Calculated properties

r2SCAN on HSE06 geometries run on sapphire (Al2O3), Re_Al, charge +2, spin 1, about C1 symmetry, nucleus: Al with 6 O at 1.84 to 1.96 Å, 3.33 Å from the atom with the most spin, the higher in axial coupling's size of 2 such finished: ²⁷Al nuclear quadrupole coupling constant (NQCC) = -1.81 MHz, spin density integrated over the atom's Voronoi cell = 0.007 electrons
rev-vdW-DF2 with spin-orbit coupling run on AbC/BcA-stacked HfSSe over HfSe2 (Se, Hf and S planes from the bottom up), sites lettered from the bottom, anions in capitals, strained to a common lattice (remark: not checked against measurements; rough, as the gap is nearly or fully closed) finished: calculated VBM–CBM gap = 0.12 eV
HSE06 on r2SCAN geometries run on a-GaZnO (Ga:Zn = 1:2), Zn atom (bonded to 4 O at 1.85 to 2.08 Å), defect-free, quenched sample 7 (remark: such values missed their lab check; a learned potential made the glass) finished: electric quadrupole interaction constant C_Q(⁶⁷Zn) = 30.3 MHz
DD-PBE0 run on oxygen interstitial (O_i) in a-In-Ga-Zn-O with In:Ga:Zn = 1:3:2 (remark: a learned potential made the glass; not checked against measurements; it may sooner change its charge at most sites; a lower hop is often missed) finished: standard deviation over sites of the lowest single-hop barrier (charge 0, the O-O bond passes to another pair of O) = 0.23 eV
LAK on r2SCAN geometries run on a-InGaO (In:Ga = 2:1), O atom (bonded to 2 In and 2 Ga; 3.82 Å from the defect) at interstitial H (charge +1; as a hydroxyl; nearest metals In at 2.5 Å, In at 2.7 Å, Ga at 2.7 Å, In at 2.7 Å and In at 2.9 Å) (remark: such values missed their lab check; a learned potential made the glass) finished: ¹⁷O quadrupolar coupling constant C_Q = -1.86 MHz
PBEsol (partly with r2SCAN force constants) + T-matrix and Boltzmann transport run on GaInO4Zn (R3m, no. 160), Mn_Zn, ordered model, charge +1, 4 unpaired electrons, no free-carrier scattering, 1e20 defects/cm³, averaged over directions (remark: the same calculation in r2SCAN missed its lab check on dopants that give free carriers; the defect's scattering is probably a little low; leaves out scattering by the defect's spin or reorientation; the real, disordered material conducts heat much less well; probably a little high, from the phonon mesh) finished: lattice thermal conductivity reduction at room temperature = 10 %, increase in thermal resistivity at room temperature = 5.1 m K/kW
r2SCAN meta-GGA run on TaSi2 (P6222), Ca migration by the vacancy mechanism, on Si's site, paired with a vacancy of Si finished: QTAIM charge of Ca in the ground-state configuration = 1.10 e, μ(Ca) in the lowest-energy state = 0 Bohr magnetons, defect relaxation volume in the ground state = 9.5 Å3, d_min(Ca-Ta) in the lowest-energy configuration = 2.63 Å, d_min(Ca-Si) in the lowest-energy configuration = 2.74 Å
HSE06 on r2SCAN+rVV10 geometries run on a free-standing (001) film of 8 cation layers cut from tetragonal (P42/nmc) Hf0.5Zr0.5O2, indexed on a 3.6 × 3.6 × 5.2 Å cell, Hf and Zr in alternate planes, with 2 H2O taken up on each face per 26 Å² cell (remark: not checked against measurements) finished: energy of the uncleaved crystal above the bulk monoclinic phase (space group P21/c) = 124.3 meV per cation